First-principles data

monoclinic C8H8CuN4NaO2Se4 (P2_1/c) | r2SCAN | r2SCAN band gap without spin-orbit coupling 0.63 eV
tetragonal Ac2MgN2I2 (I4/mmm) | r2SCAN | r2SCAN band gap without spin-orbit coupling 0.88 eV
monoclinic C6H4AgNO2 (P2_1/c) | r2SCAN | r2SCAN band gap without spin-orbit coupling 2.34 eV
Na3NiRh3S8 (R-3m) | r2SCAN | r2SCAN band gap without spin-orbit coupling 0.56 eV
monoclinic CaAu2(SO4)4 (C2/m) | r2SCAN | r2SCAN band gap without spin-orbit coupling 2.32 eV
monoclinic AgTeO3 (P2_1/c) | r2SCAN | r2SCAN band gap without spin-orbit coupling 2.30 eV
triclinic C14H9Cl2N3O3S (P-1) | r2SCAN | r2SCAN band gap without spin-orbit coupling 1.68 eV
triclinic C9H14ClNO4S2 (P-1) | r2SCAN | r2SCAN band gap without spin-orbit coupling 3.81 eV